Calculated properties

PtVSSe3 in Cm, 2D form, 1 monolayer by rVV10 => cleavage energy Ecl 0.47 J/m2